r²SCAN+rVV10 with HSE06 band edges predicts that Ni2Si(100) [Pnma]/BiVO4(010) [C2/c] (remark: this method failed a lab check: a barrier's change between two metals on one substrate) has an n-SBH of 0.313 eV and a p-SBH of 2.83 eV. r²SCAN with hybrid band edges predicts that an Al0.9In0.1O1.5 gate dielectric on GaN (remark: a learned potential made the glass; this method failed a lab check: barrier for electrons) has a conduction band discontinuity ΔEc (positive if higher in Al0.9In0.1O1.5) of 1.35 eV.